SiO₂/Si(001) (biaxial strain: 1.5%, compressive), Si atom (bonded to 3 Si at 2.34 to 2.40 Å; 3.5 Å from the defect's centre; 7.6 Å into the Si from the interface) at a Si vacancy (charge -1; spin moment 1 μB; 7.7 Å into the Si from the interface) in a stack | HSE06 ΔSCF (remark: atoms' shifts narrowly missed their lab check; one small model of the interface; the mean of any spin-split line; the frozen core made Si's shifts 12% too large in test molecules; not converged with the cell's size) | Si 2p XPS chemical shift from the mean binding energy inside the defect-free silicon: -0.73 eV
SiO₂/4H-SiC structure with polar interfaces, Si atom (bonded to 3 O at 1.62 to 1.67 Å and 1 Si at 2.49 Å; 1.3 Å from the defect's centre; 4.6 Å into the amorphous SiO2 from the interface at the C face (000-1) of 4H-SiC) at an O vacancy (charge 0; 4.3 Å into the amorphous SiO2 from the interface at the C face (000-1) of 4H-SiC) in a stack | PBEsol ΔSCF on HSE06 geometries (remark: atoms' shifts narrowly missed their lab check; one small model of the interface; the frozen core made Si's shifts 12% too large in test molecules) | Si 2p BE shift vs. the same atom without the defect: -0.58 eV | initial-state Si 2p binding energy shift relative to the same atom in the defect-free structure: -0.04 eV | final-state term of ΔE_B(Si 2p) relative to the same atom in the defect-free model: -0.54 eV